Formula	Space group	Case	Functional	Result
rubidium manganese nitride RbMn2N2	I4/mmm	-	r2SCAN	E_form -0.4 eV/atom
intermetallic ZrZn	R-3m	-	r²SCAN+rVV10	ρ_calc 7.24 g/cm³; E_hull (compound itself excluded from the hull) 23 meV atom⁻¹; E_coh 4.13 eV/atom; density of states at the Fermi level 0.61 per eV per atom
rubidium iron oxide RbFe2O4	P6_322	-	r²SCAN+U	atomic volume 17 Å3/atom
SrCaPb	P-62m	no spin	r2SCAN	E_form -0.7 eV/atom